Simulation summary

We ran HSE06+D3(BJ) on an isolated sheet of HfZr2S3Te3 in P1, #1 (1 layer thick) and found that its electron affinity is 4.9 eV.
When the (11-20) surface of Mg2CdHgTe4 in P3m1, #156 (11.4 Å thin film) is calculated with HISS, the electron affinity is 3.6 eV.
When the (010) surface of InGa3N2As2 in Cm, #8 (7.2 Å thin film) is calculated with DFT-PBEsol, the electron affinity is 4.5 eV.
We ran hybrid DFT (HSE06) on an isolated sheet of boron monoselenide and found that its electron affinity is 2.6 eV.
When a sheet of GeC in P2/m (3 layers) is calculated with HISS, the electron affinity is 4.3 eV.
When an isolated sheet of CaPb2O2Cl2 in C2/m, #12 (1 layer thick) is calculated with vdW-DF3-opt2, the electron affinity is 3.2 eV.
When the (100) surface of BaSF in C2/m, #12 (11.7 Å thin film) is calculated with vdW-DF3-opt1, the electron affinity is 1.5 eV.
When the (100) surface of MnZn2N3 in Cmc21, #36 (4.7 Å thin film) is calculated with r²SCAN+rVV10 (remark: not the ground state), the electron affinity is 4.1 eV.